PET-OMAD-S+D3(BJ) (machine-learned potential) gives Ba2HfSe4 (I4/mmm) (remark: without LO-TO splitting) a highest-frequency Γ mode without LO–TO splitting of 260 1/cm. MACE-MPA-0 (machine-learned potential) predicts that Pd3Na2O4 (Immm, #71) (-1% uniaxial strain parallel to [001]) (remark: without LO-TO splitting) has a highest-frequency Γ mode without LO–TO splitting of 519 1/cm.